First-principles data

ZrCo$_{5}$ (No. 216) was studied in PET-OMat-S (machine-learned potential), where its polycrystalline shear modulus in the Voigt-Reuss-Hill approximation equals 58.06 GPa, its Hill Young's modulus E$_{H}$ equals 155.3 GPa, its elastic stiffness constant C$_{11}$ equals 225.4 GPa, its elastic stiffness constant C$_{12}$ equals 126.1 GPa, its elastic stiffness constant C$_{44}$ equals 64.44 GPa and its ν$_{VRH}$ equals 0.337.
Within DFT (PBEsol), BaPt (No. 194) is found to have a polycrystalline shear modulus in the Voigt-Reuss-Hill approximation of 19.83 GPa, a Hill Young's modulus E$_{H}$ of 53.36 GPa, an elastic stiffness constant C$_{11}$ of 76.40 GPa, an elastic stiffness constant C$_{12}$ of 42.00 GPa, an elastic stiffness constant C$_{13}$ of 40.62 GPa and an elastic stiffness constant C$_{33}$ of 132.9 GPa.
Ca$_{4}$Ni$_{4}$AlCd (No. 47) was studied in PET-OMat-S (machine-learned potential), where its polycrystalline shear modulus in the Voigt-Reuss-Hill approximation equals 26.69 GPa, its Hill Young's modulus E$_{H}$ equals 68.77 GPa, its ν$_{VRH}$ equals 0.288, its polycrystalline longitudinal elastic wave velocity v$_{l}$ equals 4.541 km/s, its shear sound speed (polycrystalline) equals 2.477 km/s and its elastic-constant Debye temperature T$_{D}$ equals 301.0 K.
LaWO4 (I41/a) was studied in PET-MAD-S 1.6 (machine-learned potential), where its polycrystalline shear modulus in the Voigt-Reuss-Hill approximation equals 42.50 GPa, its Hill Young's modulus E$_{H}$ equals 115.4 GPa, its elastic stiffness constant C$_{11}$ equals 204.3 GPa, its elastic stiffness constant C$_{12}$ equals 148.5 GPa, its elastic stiffness constant C$_{13}$ equals 91.24 GPa and its elastic stiffness constant C$_{33}$ equals 170.2 GPa.
Within PET-MAD-S 1.6 (machine-learned potential), Pd$_{3}$Al (No. 221) is found to have a polycrystalline shear modulus in the Voigt-Reuss-Hill approximation of 62.51 GPa, a Hill Young's modulus E$_{H}$ of 165.8 GPa, an elastic stiffness constant C$_{11}$ of 207.1 GPa, an elastic stiffness constant C$_{12}$ of 134.6 GPa, an elastic stiffness constant C$_{44}$ of 90.06 GPa and a ν$_{VRH}$ of 0.326.
Ta$_{2}$Pd$_{4}$Cu$_{3}$ (No. 12) was studied in PET-OMat-S (machine-learned potential), where its polycrystalline shear modulus in the Voigt-Reuss-Hill approximation equals 67.52 GPa, its Hill Young's modulus E$_{H}$ equals 180.5 GPa, its ν$_{VRH}$ equals 0.337, its polycrystalline longitudinal elastic wave velocity v$_{l}$ equals 4.704 km/s, its shear sound speed (polycrystalline) equals 2.335 km/s and its elastic-constant Debye temperature T$_{D}$ equals 319.4 K.
Within MACE-MPA-0 (machine-learned potential), CaScIrPt (Amm2) (remark: doubtful: it relaxed to a cell whose proportions differ from the given one's by over 8%) is found to have a polycrystalline shear modulus in the Voigt-Reuss-Hill approximation of 22.15 GPa, a Hill Young's modulus E$_{H}$ of 60.30 GPa, a ν$_{VRH}$ of 0.361, a polycrystalline longitudinal elastic wave velocity v$_{l}$ of 3.232 km/s, a shear sound speed (polycrystalline) of 1.506 km/s and an elastic-constant Debye temperature T$_{D}$ of 185.7 K.
Within PET-OMAD-S (machine-learned potential), PbSn$_{2}$Se$_{2}$Te (No. 156) is found to have a polycrystalline shear modulus in the Voigt-Reuss-Hill approximation of 23.05 GPa, a Hill Young's modulus E$_{H}$ of 59.34 GPa, an elastic stiffness constant C$_{11}$ of 77.09 GPa, an elastic stiffness constant C$_{12}$ of 24.21 GPa, an elastic stiffness constant C$_{13}$ of 38.62 GPa and an elastic stiffness constant C$_{33}$ of 61.56 GPa.
Within SevenNet-0 (machine-learned potential), Zr6O2N (P-31m) (on the lattice of Zr6C2N) is found to have a polycrystalline shear modulus in the Voigt-Reuss-Hill approximation of 52.25 GPa, a Hill Young's modulus E$_{H}$ of 139.2 GPa, an elastic stiffness constant C$_{11}$ of 208.0 GPa, an elastic stiffness constant C$_{12}$ of 96.05 GPa, an elastic stiffness constant C$_{13}$ of 100.4 GPa and an elastic stiffness constant C$_{33}$ of 236.5 GPa.
Ba3GeO5 (P-43m) was studied in DFT (PBEsol), where its polycrystalline shear modulus in the Voigt-Reuss-Hill approximation equals 24.67 GPa, its Hill Young's modulus E$_{H}$ equals 66.97 GPa, its elastic stiffness constant C$_{11}$ equals 101.8 GPa, its elastic stiffness constant C$_{12}$ equals 66.47 GPa and its elastic stiffness constant C$_{44}$ equals 30.83 GPa.
YCuCoGe2 (I-4m2) was studied in MACE-MPA-0 (machine-learned potential), where its polycrystalline shear modulus in the Voigt-Reuss-Hill approximation equals 48.71 GPa, its Hill Young's modulus E$_{H}$ equals 127.1 GPa, its elastic stiffness constant C$_{11}$ equals 172.6 GPa, its elastic stiffness constant C$_{12}$ equals 65.10 GPa, its elastic stiffness constant C$_{13}$ equals 85.39 GPa and its elastic stiffness constant C$_{33}$ equals 160.3 GPa.
Within MEAM (force field), CrCo$_{8}$ (No. 139) is found to have a polycrystalline shear modulus in the Voigt-Reuss-Hill approximation of 77.51 GPa, a Hill Young's modulus E$_{H}$ of 205.4 GPa, an elastic stiffness constant C$_{11}$ of 306.6 GPa, an elastic stiffness constant C$_{12}$ of 128.6 GPa, an elastic stiffness constant C$_{13}$ of 152.1 GPa and an elastic stiffness constant C$_{33}$ of 278.9 GPa.
Pb3MgHg2Te6 (Cmmm) was studied in MACE-MPA-0 (machine-learned potential), where its polycrystalline shear modulus in the Voigt-Reuss-Hill approximation equals 15.70 GPa, its Hill Young's modulus E$_{H}$ equals 41.21 GPa, its ν$_{VRH}$ equals 0.312, its polycrystalline longitudinal elastic wave velocity v$_{l}$ equals 2.724 km/s, its shear sound speed (polycrystalline) equals 1.423 km/s and its elastic-constant Debye temperature T$_{D}$ equals 148.7 K.
B$_{2}$AsSb (No. 160) (at the lattice parameters of B$_{2}$PSb) was studied in DFT (r2SCAN), where its polycrystalline shear modulus in the Voigt-Reuss-Hill approximation equals 117.8 GPa, its Hill Young's modulus E$_{H}$ equals 282.5 GPa, its elastic stiffness constant C$_{11}$ equals 323.9 GPa, its elastic stiffness constant C$_{12}$ equals 76.41 GPa and its elastic stiffness constant C$_{13}$ equals 62.17 GPa.
Y$_{3}$MnFeSb$_{3}$O$_{14}$ (No. 166) was studied in PET-OMat-S (machine-learned potential), where its polycrystalline shear modulus in the Voigt-Reuss-Hill approximation equals 86.32 GPa, its Hill Young's modulus E$_{H}$ equals 218.5 GPa, its elastic stiffness constant C$_{11}$ equals 269.0 GPa, its elastic stiffness constant C$_{12}$ equals 95.48 GPa, its elastic stiffness constant C$_{13}$ equals 105.3 GPa and its elastic stiffness constant C$_{33}$ equals 249.0 GPa.
Within PET-OMat-S (machine-learned potential), GaBAs2 (R3m) is found to have a polycrystalline shear modulus in the Voigt-Reuss-Hill approximation of 52.42 GPa, a Hill Young's modulus E$_{H}$ of 130.1 GPa, an elastic stiffness constant C$_{11}$ of 150.9 GPa, an elastic stiffness constant C$_{12}$ of 42.68 GPa, an elastic stiffness constant C$_{13}$ of 44.27 GPa and an elastic stiffness constant C$_{33}$ of 194.5 GPa.